Relaxed structures from a DFT study of Ge at the coincidence interface of Mo(110) with Si-terminated 3C-SiC(111)

They can include metastable forms and reference structures, such as a clean host or a free molecule. Learned potentials proposed many of the starting structures, and made any amorphous part.

A periodic cell (C40GeMo69Si40), relaxed in r2SCAN with the first 32 atoms held:
150
Lattice="-2.7286 7.7175 0 -10.9142 0 0 0.1092 -0.5503 23.1472" pbc="T T T"
Si -10.949 0.038 20.033
Si -5.492 0.038 20.033
Si -10.917 6.227 20.016
Si -5.46 6.227 20.016
Si -8.182 1.572 20.094
Si -2.725 1.572 20.094
Si -10.912 3.148 20.081
Si -5.455 3.148 20.081
Si -8.202 4.701 20.083
Si -2.745 4.701 20.083
C -7.278 0.025 20.551
C -1.821 0.025 20.551
C -10.006 4.699 20.576
C -4.549 4.699 20.576
C -12.711 6.24 20.667
C -7.254 6.24 20.667
C -10.028 1.592 20.796
C -4.571 1.592 20.796
C -7.26 3.145 20.77
C -1.803 3.145 20.77
Mo -10.318 -0.107 22.623
Mo -4.861 -0.107 22.623
Mo -8.581 2.448 22.64
Mo -3.124 2.448 22.64
Mo -12.339 5.031 22.587
Mo -6.882 5.031 22.587
Mo -7.63 -0.115 22.688
Mo -2.173 -0.115 22.688
Mo -11.343 2.441 22.689
Mo -5.886 2.441 22.689
Mo -9.587 5.02 22.696
Mo -4.13 5.02 22.696
Mo -9.598 1.699 1.726
Mo -6.858 1.718 1.688
Mo -4.139 1.7 1.725
Mo -1.404 1.718 1.685
Mo -10.539 4.269 1.676
Mo -7.805 4.283 1.717
Mo -5.082 4.267 1.679
Mo -2.348 4.285 1.717
Mo -11.446 6.837 1.72
Mo -5.99 6.836 1.719
Mo -8.686 6.855 1.731
Mo -3.23 6.853 1.728
Mo -10.513 0.411 3.929
Mo -5.061 0.411 3.937
Mo -2.327 0.403 3.939
Mo -11.419 2.987 3.923
Mo -8.686 2.985 3.925
Mo -3.234 2.983 3.922
Mo -6.866 5.541 3.928
Mo -12.326 5.552 3.944
Mo -4.138 5.555 3.947
Mo -7.782 0.405 3.957
Mo -5.953 2.971 3.954
Mo -9.598 5.563 3.951
Mo -9.605 1.705 6.15
Mo -1.393 1.716 6.114
Mo -11.407 6.835 6.146
Mo -5.969 6.809 6.11
Mo -6.861 1.697 6.16
Mo -4.119 1.675 6.201
Mo -5.023 4.239 6.159
Mo -2.308 4.245 6.173
Mo -10.484 4.257 6.161
Mo -7.773 4.255 6.173
Mo -8.68 6.829 6.17
Mo -3.219 6.83 6.165
Ge -2.328 0.386 8.177
Mo -7.859 0.453 8.347
Mo -10.527 0.367 8.398
Mo -11.391 2.938 8.443
Mo -8.692 2.986 8.427
Mo -5.92 2.955 8.441
Mo -12.244 5.464 8.41
Mo -6.759 5.474 8.422
Mo -9.528 5.604 8.422
Mo -4.053 5.556 8.392
Mo -5.065 0.369 8.468
Mo -3.225 2.958 8.465
Mo -7.147 -0.054 10.621
Mo -1.762 -0.033 10.575
Mo -9.972 1.656 10.613
Mo -7.372 3.247 10.638
Mo -10.215 4.646 10.616
Mo -4.754 4.66 10.618
Mo -12.996 6.309 10.632
Mo -4.592 1.699 10.65
Mo -1.911 3.295 10.661
Mo -7.532 6.262 10.667
Si -0.098 0.096 12.525
Si -8.264 1.616 12.516
Si -2.815 1.624 12.499
Si -11.019 3.16 12.53
Si -5.568 3.167 12.536
Si -8.307 4.71 12.538
Si -2.849 4.722 12.535
Si -11.024 6.255 12.508
Si -5.564 6.265 12.494
Si -5.546 0.09 12.565
C -1.909 0.088 13.125
C -10.088 1.624 13.131
C -4.629 1.631 13.146
C -1.911 3.168 13.143
C -10.108 4.705 13.147
C -4.651 4.715 13.142
C -12.83 6.265 13.149
C -7.365 0.078 13.158
C -7.37 3.164 13.151
C -7.362 6.254 13.157
Si -7.342 0.067 15.045
Si -1.884 0.07 15.026
Si -10.068 1.614 15.033
Si -4.61 1.618 15.038
Si -7.345 3.153 15.041
Si -1.889 3.157 15.032
Si -10.073 4.7 15.039
Si -4.617 4.703 15.035
Si -12.795 6.245 15.037
Si -7.335 6.239 15.041
C -9.149 0.075 15.638
C -3.688 0.075 15.632
C -6.424 1.61 15.647
C -0.968 1.611 15.636
C -9.155 3.156 15.646
C -3.697 3.16 15.646
C -11.881 4.693 15.635
C -6.422 4.69 15.639
C -9.144 6.238 15.642
C -3.69 6.244 15.635
Si -9.127 0.063 17.539
Si -3.667 0.063 17.536
Si -11.86 4.687 17.539
Si -6.402 4.685 17.541
Si -9.13 6.227 17.547
Si -3.674 6.23 17.544
Si -6.408 1.605 17.555
Si -0.952 1.605 17.55
Si -9.136 3.15 17.558
Si -3.678 3.153 17.557
C -10.928 0.063 18.141
C -5.468 0.062 18.141
C -10.947 6.229 18.112
C -5.49 6.229 18.112
C -8.225 1.615 18.174
C -2.768 1.615 18.172
C -10.95 3.134 18.167
C -5.491 3.134 18.17
C -8.198 4.683 18.161
C -2.741 4.686 18.16

A periodic cell (C40GeMo69Si40), relaxed in r2SCAN with the first 32 atoms held:
150
Lattice="-2.7286 7.7175 0 -10.9142 0 0 0.1092 -0.5503 23.1472" pbc="T T T"
Si -10.949 0.038 20.033
Si -5.492 0.038 20.033
Si -10.917 6.227 20.016
Si -5.46 6.227 20.016
Si -8.182 1.572 20.094
Si -2.725 1.572 20.094
Si -10.912 3.148 20.081
Si -5.455 3.148 20.081
Si -8.202 4.701 20.083
Si -2.745 4.701 20.083
C -7.278 0.025 20.551
C -1.821 0.025 20.551
C -10.006 4.699 20.576
C -4.549 4.699 20.576
C -12.711 6.24 20.667
C -7.254 6.24 20.667
C -10.028 1.592 20.796
C -4.571 1.592 20.796
C -7.26 3.145 20.77
C -1.803 3.145 20.77
Mo -10.318 -0.107 22.623
Mo -4.861 -0.107 22.623
Mo -8.581 2.448 22.64
Mo -3.124 2.448 22.64
Mo -12.339 5.031 22.587
Mo -6.882 5.031 22.587
Mo -7.63 -0.115 22.688
Mo -2.173 -0.115 22.688
Mo -11.343 2.441 22.689
Mo -5.886 2.441 22.689
Mo -9.587 5.02 22.696
Mo -4.13 5.02 22.696
Mo -9.612 1.725 1.724
Mo -6.876 1.744 1.691
Mo -4.156 1.728 1.727
Mo -1.419 1.747 1.689
Mo -10.554 4.295 1.678
Mo -7.821 4.312 1.713
Mo -5.098 4.293 1.677
Mo -2.364 4.313 1.719
Mo -11.462 6.865 1.722
Mo -8.705 6.883 1.73
Mo -6.005 6.866 1.72
Mo -3.247 6.879 1.732
Mo -10.549 0.461 3.935
Mo -5.095 0.468 3.933
Mo -2.357 0.463 3.948
Mo -11.454 3.028 3.935
Mo -8.725 3.029 3.913
Mo -5.998 3.033 3.934
Mo -3.274 3.043 3.942
Mo -12.352 5.6 3.94
Mo -9.634 5.615 3.946
Mo -6.895 5.599 3.924
Mo -7.813 0.453 3.962
Mo -4.172 5.615 3.953
Mo -10.53 4.318 6.14
Mo -7.831 4.313 6.138
Mo -5.997 6.938 6.117
Mo -9.648 1.767 6.166
Mo -6.919 1.776 6.158
Mo -4.202 1.784 6.16
Mo -1.453 1.764 6.159
Mo -5.101 4.347 6.193
Mo -2.361 4.32 6.165
Mo -11.473 6.912 6.155
Mo -8.722 6.91 6.17
Mo -3.259 6.901 6.171
Ge -6.879 5.635 8.228
Mo -10.615 0.45 8.434
Mo -7.911 0.535 8.414
Mo -5.182 0.496 8.403
Mo -2.49 0.523 8.414
Mo -11.419 3.028 8.409
Mo -8.728 3.077 8.429
Mo -3.28 3.053 8.427
Mo -12.296 5.531 8.378
Mo -9.598 5.686 8.396
Mo -4.131 5.68 8.443
Mo -5.974 3.07 8.453
Mo -9.944 1.578 10.626
Mo -4.456 1.576 10.626
Mo -7.307 2.963 10.648
Mo -1.853 3.084 10.633
Mo -4.622 4.524 10.63
Mo -10.165 4.571 10.599
Mo -7.437 6.237 10.601
Mo -12.877 6.273 10.628
Mo -7.09 -0.114 10.655
Mo -1.638 -0.102 10.666
Si -5.456 -0.002 12.546
Si -8.202 1.522 12.537
Si -2.738 1.535 12.53
Si -10.954 3.081 12.524
Si -5.495 3.072 12.53
Si -8.228 4.624 12.472
Si -2.776 4.638 12.511
Si -10.95 6.173 12.519
Si -5.489 6.165 12.491
Si -10.923 0.007 12.573
C -4.555 1.538 13.142
C -7.301 3.079 13.142
C -1.84 3.089 13.142
C -10.03 4.623 13.127
C -4.578 4.623 13.14
C -7.288 6.158 13.125
C -7.284 -0.012 13.154
C -1.835 -0.006 13.152
C -10.019 1.547 13.15
C -12.749 6.171 13.164
Si -7.29 0.011 15.042
Si -1.837 0.009 15.039
Si -10.022 1.561 15.044
Si -4.564 1.559 15.039
Si -7.299 3.101 15.031
Si -1.841 3.101 15.036
Si -10.022 4.642 15.027
Si -4.567 4.644 15.03
Si -12.744 6.183 15.048
Si -7.288 6.18 15.024
C -9.103 0.023 15.638
C -3.65 0.018 15.63
C -6.381 1.56 15.643
C -0.926 1.559 15.645
C -9.11 3.107 15.646
C -3.653 3.106 15.644
C -11.831 4.637 15.637
C -6.378 4.639 15.631
C -9.098 6.185 15.634
C -3.644 6.186 15.642
Si -9.1 0.032 17.539
Si -3.646 0.03 17.535
Si -11.831 4.654 17.54
Si -6.376 4.656 17.537
Si -9.103 6.196 17.543
Si -3.648 6.196 17.547
Si -6.383 1.576 17.553
Si -0.927 1.575 17.554
Si -9.109 3.122 17.558
Si -3.653 3.121 17.557
C -10.905 0.036 18.142
C -5.448 0.036 18.14
C -10.923 6.202 18.111
C -5.468 6.202 18.112
C -8.203 1.589 18.172
C -2.747 1.587 18.17
C -10.926 3.107 18.17
C -5.469 3.109 18.168
C -8.175 4.658 18.161
C -2.717 4.658 18.161

A periodic cell (C40GeMo69Si40), relaxed in r2SCAN with the first 32 atoms held:
150
Lattice="-2.7286 7.7175 0 -10.9142 0 0 0.1092 -0.5503 23.1472" pbc="T T T"
Si -10.949 0.038 20.033
Si -5.492 0.038 20.033
Si -10.917 6.227 20.016
Si -5.46 6.227 20.016
Si -8.182 1.572 20.094
Si -2.725 1.572 20.094
Si -10.912 3.148 20.081
Si -5.455 3.148 20.081
Si -8.202 4.701 20.083
Si -2.745 4.701 20.083
C -7.278 0.025 20.551
C -1.821 0.025 20.551
C -10.006 4.699 20.576
C -4.549 4.699 20.576
C -12.711 6.24 20.667
C -7.254 6.24 20.667
C -10.028 1.592 20.796
C -4.571 1.592 20.796
C -7.26 3.145 20.77
C -1.803 3.145 20.77
Mo -10.318 -0.107 22.623
Mo -4.861 -0.107 22.623
Mo -8.581 2.448 22.64
Mo -3.124 2.448 22.64
Mo -12.339 5.031 22.587
Mo -6.882 5.031 22.587
Mo -7.63 -0.115 22.688
Mo -2.173 -0.115 22.688
Mo -11.343 2.441 22.689
Mo -5.886 2.441 22.689
Mo -9.587 5.02 22.696
Mo -4.13 5.02 22.696
Mo -9.605 1.711 1.727
Mo -6.87 1.726 1.691
Mo -4.15 1.711 1.727
Mo -1.414 1.727 1.69
Mo -10.55 4.277 1.679
Mo -7.816 4.296 1.717
Mo -5.092 4.276 1.679
Mo -2.363 4.295 1.718
Mo -11.46 6.845 1.716
Mo -5.999 6.847 1.725
Mo -8.699 6.865 1.731
Mo -3.242 6.869 1.728
Mo -10.543 0.428 3.937
Mo -5.078 0.428 3.936
Mo -11.449 3.002 3.931
Mo -8.712 2.999 3.919
Mo -5.989 3.001 3.932
Mo -3.254 3.005 3.927
Mo -12.343 5.57 3.936
Mo -6.881 5.566 3.934
Mo -7.804 0.42 3.955
Mo -2.359 0.432 3.97
Mo -9.614 5.58 3.957
Mo -4.161 5.585 3.953
Mo -9.657 1.724 6.144
Mo -6.902 1.707 6.14
Mo -10.513 4.28 6.149
Mo -4.207 1.738 6.177
Mo -1.441 1.725 6.157
Mo -7.795 4.267 6.169
Mo -5.053 4.292 6.153
Mo -2.34 4.286 6.169
Mo -8.704 6.843 6.15
Mo -11.447 6.866 6.154
Mo -5.986 6.868 6.161
Mo -3.25 6.862 6.16
Mo -10.593 0.411 8.43
Mo -5.128 0.355 8.421
Mo -7.874 0.497 8.363
Mo -2.435 0.49 8.378
Ge -5.938 2.918 8.433
Mo -11.385 2.996 8.406
Mo -8.731 2.995 8.404
Mo -3.252 3.016 8.432
Mo -12.265 5.51 8.398
Mo -6.812 5.455 8.399
Mo -9.557 5.618 8.407
Mo -4.089 5.65 8.423
Mo -7.128 -0.134 10.627
Mo -1.659 -0.065 10.644
Mo -9.947 1.64 10.624
Mo -4.509 1.646 10.58
Mo -7.321 3.216 10.624
Mo -1.881 3.174 10.622
Mo -10.191 4.608 10.601
Mo -4.691 4.62 10.614
Mo -7.427 6.298 10.623
Mo -12.923 6.276 10.65
Si -5.495 0.062 12.545
Si -8.215 1.583 12.501
Si -2.774 1.585 12.507
Si -10.981 3.127 12.524
Si -5.523 3.133 12.518
Si -8.26 4.685 12.498
Si -2.804 4.682 12.517
Si -10.977 6.22 12.519
Si -5.514 6.226 12.512
Si -10.948 0.061 12.56
C -7.317 0.047 13.147
C -1.86 0.052 13.149
C -10.035 1.599 13.137
C -4.589 1.599 13.135
C -7.324 3.137 13.13
C -1.87 3.132 13.139
C -10.06 4.671 13.137
C -4.606 4.674 13.142
C -7.321 6.225 13.145
C -12.779 6.22 13.159
Si -7.311 0.046 15.037
Si -1.855 0.047 15.039
Si -10.035 1.595 15.035
Si -4.583 1.596 15.035
Si -7.317 3.134 15.026
Si -1.858 3.132 15.033
Si -10.041 4.676 15.032
Si -4.586 4.678 15.034
Si -12.764 6.217 15.044
Si -7.308 6.217 15.034
C -9.12 0.053 15.635
C -3.665 0.054 15.632
C -6.399 1.592 15.639
C -0.939 1.591 15.641
C -9.124 3.137 15.643
C -3.669 3.137 15.644
C -11.85 4.668 15.636
C -6.395 4.67 15.632
C -9.118 6.218 15.637
C -3.662 6.219 15.64
Si -9.11 0.05 17.537
Si -3.655 0.05 17.535
Si -11.842 4.673 17.54
Si -6.386 4.673 17.538
Si -9.115 6.215 17.544
Si -3.658 6.215 17.546
Si -6.393 1.594 17.551
Si -0.935 1.593 17.552
Si -9.118 3.14 17.556
Si -3.662 3.14 17.557
C -10.913 0.052 18.141
C -5.457 0.052 18.14
C -10.933 6.218 18.112
C -5.477 6.219 18.111
C -8.211 1.604 18.172
C -2.754 1.604 18.171
C -10.934 3.123 18.168
C -5.478 3.124 18.167
C -8.184 4.674 18.16
C -2.727 4.674 18.16

A periodic cell (C40GeMo69Si40), relaxed in r2SCAN with the first 32 atoms held:
150
Lattice="-2.7286 7.7175 0 -10.9142 0 0 0.1092 -0.5503 23.1472" pbc="T T T"
Si -10.949 0.038 20.033
Si -5.492 0.038 20.033
Si -10.917 6.227 20.016
Si -5.46 6.227 20.016
Si -8.182 1.572 20.094
Si -2.725 1.572 20.094
Si -10.912 3.148 20.081
Si -5.455 3.148 20.081
Si -8.202 4.701 20.083
Si -2.745 4.701 20.083
C -7.278 0.025 20.551
C -1.821 0.025 20.551
C -10.006 4.699 20.576
C -4.549 4.699 20.576
C -12.711 6.24 20.667
C -7.254 6.24 20.667
C -10.028 1.592 20.796
C -4.571 1.592 20.796
C -7.26 3.145 20.77
C -1.803 3.145 20.77
Mo -10.318 -0.107 22.623
Mo -4.861 -0.107 22.623
Mo -8.581 2.448 22.64
Mo -3.124 2.448 22.64
Mo -12.339 5.031 22.587
Mo -6.882 5.031 22.587
Mo -7.63 -0.115 22.688
Mo -2.173 -0.115 22.688
Mo -11.343 2.441 22.689
Mo -5.886 2.441 22.689
Mo -9.587 5.02 22.696
Mo -4.13 5.02 22.696
Mo -9.61 1.704 1.727
Mo -6.873 1.72 1.687
Mo -4.153 1.705 1.724
Mo -1.42 1.722 1.692
Mo -10.551 4.268 1.677
Mo -7.82 4.29 1.719
Mo -5.094 4.27 1.681
Mo -2.362 4.292 1.716
Mo -11.46 6.843 1.722
Mo -6.005 6.84 1.72
Mo -8.7 6.86 1.729
Mo -3.245 6.86 1.73
Mo -10.55 0.416 3.935
Mo -5.088 0.419 3.931
Mo -11.448 2.989 3.934
Mo -8.707 2.98 3.938
Mo -5.993 2.986 3.934
Mo -3.26 2.99 3.927
Mo -12.355 5.553 3.936
Mo -9.632 5.568 3.943
Mo -6.89 5.552 3.933
Mo -7.817 0.412 3.954
Mo -2.355 0.412 3.952
Mo -4.182 5.575 3.957
Mo -8.726 6.824 6.132
Mo -11.477 6.851 6.15
Mo -9.659 1.706 6.16
Mo -6.886 1.688 6.193
Mo -4.195 1.71 6.151
Mo -1.454 1.705 6.162
Mo -7.814 4.24 6.156
Mo -10.521 4.264 6.154
Mo -5.059 4.26 6.161
Mo -2.353 4.268 6.156
Mo -6.015 6.848 6.165
Mo -3.266 6.844 6.156
Ge -5.248 0.286 8.431
Mo -10.653 0.405 8.434
Mo -7.987 0.445 8.39
Mo -2.511 0.43 8.386
Mo -11.408 2.982 8.417
Mo -8.739 2.986 8.422
Mo -5.93 2.959 8.431
Mo -3.269 2.997 8.42
Mo -6.844 5.412 8.379
Mo -12.301 5.458 8.396
Mo -9.554 5.634 8.407
Mo -4.12 5.619 8.415
Mo -7.147 -0.073 10.614
Mo -1.656 -0.043 10.638
Mo -9.946 1.626 10.626
Mo -4.512 1.619 10.622
Mo -1.878 3.198 10.623
Mo -7.346 3.254 10.631
Mo -10.202 4.625 10.6
Mo -4.721 4.618 10.609
Mo -12.91 6.287 10.631
Mo -7.375 6.33 10.596
Si -5.496 0.066 12.54
Si -8.218 1.598 12.508
Si -2.767 1.597 12.506
Si -10.976 3.144 12.517
Si -5.522 3.141 12.517
Si -8.254 4.716 12.506
Si -2.801 4.697 12.516
Si -10.972 6.243 12.511
Si -5.514 6.235 12.512
Si -10.946 0.069 12.556
C -1.856 0.061 13.144
C -10.037 1.61 13.135
C -4.585 1.608 13.123
C -1.866 3.145 13.136
C -7.324 3.154 13.13
C -10.056 4.694 13.132
C -4.603 4.685 13.138
C -7.312 0.065 13.153
C -12.774 6.235 13.157
C -7.318 6.243 13.161
Si -7.308 0.057 15.04
Si -1.851 0.056 15.037
Si -10.035 1.605 15.034
Si -4.579 1.606 15.028
Si -7.314 3.145 15.027
Si -1.855 3.142 15.031
Si -10.039 4.689 15.029
Si -4.584 4.687 15.032
Si -12.76 6.227 15.042
Si -7.305 6.231 15.043
C -9.118 0.063 15.635
C -3.661 0.066 15.632
C -6.393 1.603 15.638
C -0.937 1.6 15.64
C -9.123 3.147 15.641
C -3.667 3.146 15.641
C -11.847 4.678 15.634
C -6.393 4.68 15.635
C -9.117 6.228 15.641
C -3.659 6.228 15.638
Si -9.109 0.056 17.537
Si -3.652 0.058 17.536
Si -11.841 4.678 17.538
Si -6.385 4.679 17.539
Si -9.114 6.221 17.546
Si -3.657 6.221 17.545
Si -6.39 1.6 17.55
Si -0.933 1.599 17.552
Si -9.117 3.146 17.555
Si -3.661 3.145 17.555
C -10.912 0.057 18.141
C -5.455 0.057 18.14
C -10.933 6.223 18.112
C -5.476 6.224 18.11
C -8.209 1.61 18.171
C -2.752 1.61 18.171
C -10.933 3.128 18.168
C -5.476 3.129 18.168
C -8.182 4.679 18.16
C -2.725 4.678 18.159

A periodic cell (C40GeMo69Si40), relaxed in r2SCAN with the first 32 atoms held:
150
Lattice="-2.7286 7.7175 0 -10.9142 0 0 0.1092 -0.5503 23.1472" pbc="T T T"
Si -10.949 0.038 20.033
Si -5.492 0.038 20.033
Si -10.917 6.227 20.016
Si -5.46 6.227 20.016
Si -8.182 1.572 20.094
Si -2.725 1.572 20.094
Si -10.912 3.148 20.081
Si -5.455 3.148 20.081
Si -8.202 4.701 20.083
Si -2.745 4.701 20.083
C -7.278 0.025 20.551
C -1.821 0.025 20.551
C -10.006 4.699 20.576
C -4.549 4.699 20.576
C -12.711 6.24 20.667
C -7.254 6.24 20.667
C -10.028 1.592 20.796
C -4.571 1.592 20.796
C -7.26 3.145 20.77
C -1.803 3.145 20.77
Mo -10.318 -0.107 22.623
Mo -4.861 -0.107 22.623
Mo -8.581 2.448 22.64
Mo -3.124 2.448 22.64
Mo -12.339 5.031 22.587
Mo -6.882 5.031 22.587
Mo -7.63 -0.115 22.688
Mo -2.173 -0.115 22.688
Mo -11.343 2.441 22.689
Mo -5.886 2.441 22.689
Mo -9.587 5.02 22.696
Mo -4.13 5.02 22.696
Mo -9.609 1.715 1.725
Mo -6.868 1.731 1.689
Mo -4.152 1.716 1.727
Mo -1.417 1.731 1.686
Mo -10.556 4.281 1.678
Mo -7.816 4.3 1.718
Mo -5.095 4.281 1.677
Mo -2.363 4.301 1.719
Mo -11.46 6.854 1.716
Mo -8.699 6.865 1.727
Mo -6.004 6.854 1.725
Mo -3.242 6.868 1.732
Mo -10.552 0.442 3.942
Mo -5.088 0.434 3.934
Mo -11.448 3.01 3.933
Mo -8.711 3.009 3.917
Mo -5.991 3.008 3.938
Mo -3.257 3.011 3.918
Mo -12.348 5.58 3.936
Mo -6.878 5.571 3.95
Mo -7.81 0.43 3.954
Mo -2.355 0.433 3.953
Mo -9.624 5.593 3.951
Mo -4.172 5.594 3.95
Mo -10.502 4.287 6.138
Mo -2.351 4.308 6.149
Mo -9.647 1.731 6.154
Mo -6.912 1.725 6.155
Mo -4.188 1.722 6.151
Mo -1.461 1.747 6.167
Mo -7.813 4.285 6.164
Mo -5.042 4.276 6.174
Mo -11.462 6.879 6.152
Mo -8.714 6.862 6.157
Mo -6.006 6.877 6.163
Mo -3.264 6.88 6.151
Mo -10.618 0.432 8.426
Mo -5.165 0.414 8.426
Mo -7.927 0.467 8.39
Mo -2.456 0.522 8.401
Mo -11.41 3.016 8.399
Mo -8.747 3.005 8.411
Mo -5.976 2.985 8.414
Ge -3.308 3.101 8.436
Mo -12.312 5.478 8.365
Mo -6.847 5.48 8.387
Mo -9.577 5.643 8.414
Mo -4.134 5.705 8.416
Mo -7.112 -0.081 10.646
Mo -9.943 1.604 10.619
Mo -4.521 1.618 10.618
Mo -1.86 3.071 10.622
Mo -7.336 3.167 10.617
Mo -10.19 4.592 10.606
Mo -4.714 4.611 10.574
Mo -12.911 6.298 10.616
Mo -7.443 6.282 10.625
Mo -1.683 -0.094 10.651
Si -8.215 1.575 12.515
Si -2.767 1.562 12.521
Si -10.976 3.106 12.519
Si -5.516 3.118 12.517
Si -8.259 4.673 12.505
Si -2.796 4.662 12.484
Si -10.97 6.21 12.51
Si -5.511 6.194 12.516
Si -10.94 0.035 12.556
Si -5.486 0.041 12.562
C -1.853 0.024 13.147
C -10.035 1.577 13.14
C -4.58 1.582 13.141
C -7.319 3.125 13.136
C -1.868 3.115 13.133
C -10.06 4.656 13.134
C -4.594 4.653 13.139
C -7.31 0.036 13.151
C -12.769 6.198 13.15
C -7.314 6.204 13.157
Si -7.308 0.036 15.04
Si -1.849 0.034 15.038
Si -10.034 1.583 15.037
Si -4.578 1.584 15.039
Si -7.311 3.125 15.031
Si -1.854 3.123 15.029
Si -10.039 4.666 15.03
Si -4.578 4.665 15.032
Si -12.76 6.204 15.038
Si -7.301 6.206 15.043
C -9.118 0.042 15.634
C -3.659 0.044 15.635
C -6.394 1.582 15.642
C -0.936 1.581 15.64
C -9.122 3.128 15.643
C -3.663 3.126 15.644
C -11.847 4.658 15.635
C -6.388 4.659 15.637
C -9.114 6.208 15.638
C -3.656 6.208 15.639
Si -9.109 0.044 17.537
Si -3.651 0.045 17.538
Si -11.84 4.667 17.539
Si -6.382 4.667 17.54
Si -9.113 6.209 17.545
Si -3.655 6.209 17.545
Si -6.39 1.588 17.553
Si -0.933 1.588 17.552
Si -9.116 3.134 17.556
Si -3.658 3.134 17.557
C -10.911 0.047 18.141
C -5.454 0.047 18.141
C -10.931 6.213 18.111
C -5.474 6.214 18.112
C -8.209 1.599 18.171
C -2.752 1.599 18.172
C -10.932 3.119 18.168
C -5.474 3.119 18.169
C -8.181 4.669 18.16
C -2.724 4.669 18.161

A periodic cell (C40GeMo69Si40), relaxed in r2SCAN with the first 32 atoms held:
150
Lattice="-2.7286 7.7175 0 -10.9142 0 0 0.1092 -0.5503 23.1472" pbc="T T T"
Si -10.949 0.038 20.033
Si -5.492 0.038 20.033
Si -10.917 6.227 20.016
Si -5.46 6.227 20.016
Si -8.182 1.572 20.094
Si -2.725 1.572 20.094
Si -10.912 3.148 20.081
Si -5.455 3.148 20.081
Si -8.202 4.701 20.083
Si -2.745 4.701 20.083
C -7.278 0.025 20.551
C -1.821 0.025 20.551
C -10.006 4.699 20.576
C -4.549 4.699 20.576
C -12.711 6.24 20.667
C -7.254 6.24 20.667
C -10.028 1.592 20.796
C -4.571 1.592 20.796
C -7.26 3.145 20.77
C -1.803 3.145 20.77
Mo -10.318 -0.107 22.623
Mo -4.861 -0.107 22.623
Mo -8.581 2.448 22.64
Mo -3.124 2.448 22.64
Mo -12.339 5.031 22.587
Mo -6.882 5.031 22.587
Mo -7.63 -0.115 22.688
Mo -2.173 -0.115 22.688
Mo -11.343 2.441 22.689
Mo -5.886 2.441 22.689
Mo -9.587 5.02 22.696
Mo -4.13 5.02 22.696
Mo -9.623 1.696 1.727
Mo -6.883 1.708 1.687
Mo -4.166 1.692 1.729
Mo -1.428 1.71 1.691
Mo -10.564 4.26 1.679
Mo -7.829 4.278 1.72
Mo -5.105 4.261 1.677
Mo -2.374 4.276 1.716
Mo -11.475 6.827 1.72
Mo -8.714 6.847 1.731
Mo -6.016 6.831 1.716
Mo -3.256 6.848 1.729
Mo -10.564 0.4 3.925
Mo -5.101 0.388 3.946
Mo -8.743 2.968 3.925
Mo -6.018 2.961 3.934
Mo -3.277 2.968 3.92
Mo -12.37 5.535 3.941
Mo -6.916 5.536 3.934
Mo -4.192 5.549 3.941
Mo -7.834 0.393 3.954
Mo -2.377 0.39 3.953
Mo -11.479 2.973 3.952
Mo -9.653 5.548 3.954
Mo -6.954 1.654 6.144
Mo -1.488 1.67 6.15
Mo -5.104 4.203 6.123
Mo -3.293 6.809 6.14
Mo -9.686 1.664 6.171
Mo -4.224 1.666 6.161
Mo -10.553 4.229 6.165
Mo -7.857 4.221 6.172
Mo -2.41 4.225 6.193
Mo -11.498 6.81 6.159
Mo -8.753 6.808 6.156
Mo -6.031 6.797 6.172
Ge -4.147 5.603 8.314
Mo -10.702 0.327 8.434
Mo -7.979 0.388 8.402
Mo -5.213 0.356 8.432
Mo -2.528 0.414 8.4
Mo -11.447 2.909 8.432
Mo -8.777 2.93 8.43
Mo -6 2.887 8.404
Mo -3.307 2.932 8.415
Mo -12.333 5.414 8.436
Mo -6.886 5.391 8.38
Mo -9.606 5.574 8.407
Mo -7.075 -0.024 10.642
Mo -1.629 0.083 10.632
Mo -4.486 1.647 10.616
Mo -9.936 1.658 10.629
Mo -7.327 3.259 10.623
Mo -1.879 3.286 10.639
Mo -10.16 4.634 10.624
Mo -4.711 4.646 10.573
Mo -7.371 6.314 10.607
Mo -12.694 6.371 10.648
Si -8.19 1.626 12.513
Si -2.728 1.629 12.511
Si -10.952 3.169 12.535
Si -5.487 3.174 12.502
Si -8.227 4.724 12.515
Si -2.766 4.745 12.498
Si -10.93 6.264 12.536
Si -5.475 6.269 12.487
Si -10.918 0.095 12.559
Si -5.451 0.089 12.552
C -10.01 1.637 13.142
C -4.549 1.639 13.126
C -7.288 3.175 13.136
C -1.841 3.182 13.139
C -4.565 4.723 13.114
C -7.273 0.09 13.153
C -1.825 0.087 13.152
C -10.024 4.711 13.15
C -12.742 6.268 13.166
C -7.282 6.259 13.151
Si -7.285 0.074 15.042
Si -1.832 0.072 15.038
Si -10.015 1.622 15.038
Si -4.558 1.622 15.029
Si -7.29 3.159 15.03
Si -1.837 3.162 15.031
Si -10.017 4.703 15.041
Si -4.561 4.706 15.019
Si -12.741 6.244 15.045
Si -7.281 6.244 15.038
C -9.097 0.079 15.638
C -3.643 0.08 15.633
C -6.373 1.617 15.642
C -0.919 1.617 15.641
C -9.101 3.161 15.647
C -3.649 3.164 15.638
C -11.829 4.694 15.64
C -6.369 4.694 15.631
C -9.094 6.244 15.641
C -3.641 6.242 15.637
Si -9.097 0.065 17.539
Si -3.642 0.066 17.536
Si -11.83 4.687 17.541
Si -6.371 4.688 17.537
Si -9.101 6.23 17.546
Si -3.646 6.229 17.544
Si -6.379 1.609 17.552
Si -0.923 1.608 17.551
Si -9.105 3.154 17.558
Si -3.65 3.155 17.554
C -10.903 0.064 18.141
C -5.445 0.065 18.142
C -10.922 6.231 18.113
C -5.466 6.232 18.111
C -8.199 1.617 18.173
C -2.744 1.618 18.171
C -10.923 3.136 18.169
C -5.466 3.137 18.168
C -8.171 4.687 18.16
C -2.716 4.686 18.161
